First-principles data

Task: estimate the optPBE-vdW result for Sc2Pt2Ni2ZnIn (P-4m2) (remark: doubtful: the cell and its end members may not have kept one structure).
Answer: mixing enthalpy with respect to I-4m2 ScPtNiZn and I-4m2 ScPtNiIn 16.78 meV/atom